Computed values

LAK on r2SCAN geometries predicts that an O atom (bonded to 1 In, 1 Ga and 1 Zn; to 2 In, 1 Ga and 1 Zn without the defect; 2.31 Å from the defect) at an O vacancy (charge +2; the missing O was bonded to 2 In and 2 Ga; nearest metals Ga at 2.2 Å, In at 2.3 Å, In at 2.5 Å, Ga at 2.8 Å and Zn at 3.3 Å) in amorphous phase of In-Ga-Zn-O with 4:1:1 cation stoichiometry (remark: such values missed their lab check; a learned potential made the glass; includes a lasting rearrangement of the glass) has a quadrupole coupling C_Q of ¹⁷O of 2.73 MHz.